| crystal | symmetry | case | theory | remark | result |
|---|---|---|---|---|---|
| ferroelectric orthorhombic HfO₂ | - | hafnium-site cobalt (CoHf), under the most favorable growth conditions for the defect | r2SCAN with HSE06 band edges | - | ΔEf(q = -3) with the Fermi energy at the VBM 11.58 eV |
| GaInS₂Se | No. 36 | - | r2SCAN+rVV10 | - | 1D u_rms(In) at 298 K 0.108 Å; 1D u_rms(Ga) at 298 K 0.106 Å; 1D u_rms(Se) at 298 K 0.102 Å; 1D u_rms(S) at 298 K 0.104 Å |
| NaZn(CO3)(OH) | Pc | - | r²SCAN | - | 1D u_rms(Na) at 0 K 0.071 Å; 1D u_rms(Zn) at 0 K 0.047 Å; 1D u_rms(H) at 0 K 0.126 Å; 1D u_rms(C) at 0 K 0.055 Å; 1D u_rms(O) at 0 K 0.065 Å |
| N₂SrTi | No. 129 | strontium-site europium (EuSr), under the most favorable growth conditions for the defect | r2SCAN with HSE06 band edges | - | ΔEf(q = +2) with the Fermi energy at the VBM -0.86 eV; ΔEf(q = 0) with the Fermi energy at the VBM 0.10 eV |
| EuAg2SiS4 | I222 | - | r2SCAN+U | - | Curie–Weiss temperature -3.1 K |
| BaScF6 | R-3m | - | r²SCAN | - | Dsw 312 meV Å²; Aex 1.0 pJ/m |
| CuPtY | No. 63 | - | r²SCAN | - | electric field gradient Vzz at Pt 15.6 ×10²¹ V/m²; η of the EFG at Pt 0.79 |
| LaO₆OsSr₂ | No. 14 | - | r²SCAN | - | electric field gradient Vzz at Os 2.17 ×10²¹ V/m²; η of the EFG at Os 0.64; Os NQCC (absolute value) 45.2 MHz; position of the highest-frequency peak in the osmium NQR spectrum 24.1 MHz |
| Mn₃MoN | No. 221 | - | r2SCAN + spin-orbit coupling | - | Mo orbital magnetic moment (spin quantization axis along c) 0.005 μB; Mn orbital magnetic moment (spin quantization axis along c) 0.011 μB; orbital moment μL of Mn for spins parallel to the a axis 0.011 μB |
| Ag₃Sc₃Te₈Ti | No. 166 | - | r2SCAN+rVV10 | - | Sommerfeld constant without mass enhancement 2.1 mJ/(mol K²) |
| AlBa₃F₉ | No. 62 | barium interstitial (Baᵢ) | r2SCAN with HSE06 band edges | - | number of unpaired electrons in the 0 charge state 0.00 |
| ordered Mg₀.₅Hg₀.₅SnP₂ | No. 82 | - | r2SCAN+rVV10 | - | Hg NQCC (absolute value) 30.5 MHz; position of the highest-frequency peak in the mercury NQR spectrum 15.3 MHz |
| ordered Ba₀.₅Ca₀.₅Au | No. 194 | 197Au Mössbauer spectrum | r²SCAN | - | electric quadrupole splitting at the gold nucleus 0.64 mm/s; electric field gradient Vzz at Au 5.99 ×10²¹ V/m²; η of the EFG at Au 0.00 |
| film of W₂C (010) on YAlO₃ (110) | - | - | r2SCAN+rVV10 | - | smallest cross-interface atomic separation 2.01 Å; interface dipole 1.54 eV |
| Ca₂O₆SrW | No. 146 | - | r²SCAN | - | 1D u_rms(Sr) at 0 K 0.041 Å; 1D u_rms(Ca) at 0 K 0.048 Å; 1D u_rms(W) at 0 K 0.028 Å; 1D u_rms(O) at 0 K 0.058 Å |
| CaPbHgCl6 | P-31c | - | r2SCAN+rVV10 | - | electric field gradient Vzz at Hg 0.58 ×10²¹ V/m²; η of the EFG at Hg 0.00; Hg NQCC (absolute value) 5.43 MHz; position of the highest-frequency peak in the mercury NQR spectrum 2.72 MHz |
| HfMnSi | No. 62 | - | r2SCAN + spin-orbit coupling | - | Hf orbital magnetic moment (spin quantization axis along c) -0.015 μB; Mn orbital magnetic moment (spin quantization axis along c) 0.013 μB; orbital moment μL of Mn for spins parallel to the a axis 0.018 μB |
| InSbTi₆ | No. 200 | - | r²SCAN | - | Curie–Weiss temperature 336 K |
| Te-I | - | fluorine at a substitutional site (FTe) | HSE | - | (0/+1) thermodynamic transition level below the conduction band edge 0.36 eV; (−1/0) thermodynamic transition level below the conduction band edge 0.33 eV |
| Co₄Fe | No. 87 | - | r2SCAN + spin-orbit coupling | - | Fe orbital magnetic moment (spin quantization axis along c) 0.051 μB; orbital moment μL of Fe for spins parallel to the a axis 0.052 μB |
| LuB2 on β-Ga2O3(100) | - | - | r²SCAN | - | energy per unit interface area -3.32 J m-2 |
| InIrLa₂Zn | No. 11 | 193Ir Mössbauer spectrum | r²SCAN | - | electric quadrupole splitting at the iridium nucleus 4.76 mm/s; electric field gradient Vzz at Ir 27.7 ×10²¹ V/m²; η of the EFG at Ir 0.85 |
| amorphous Al0.8Y0.2O1.5 on GaSb | - | - | r²SCAN | a learned potential made the glass; this method failed its lab check | gate insulator density ρ_ins 3.554 g/cc; electronic contribution to the insulator's dielectric constant 2.969 |
| C₁₁H₈N₄ | No. 11 | - | r2SCAN+rVV10 shifted to the HSE06 gap | - | refractive index n at 26° from [100] (λ = 589 nm) 1.59; refractive index n for 589 nm light polarised at 35° to the c axis 1.93; refractive index at 589 nm for light polarized along b 4.69 |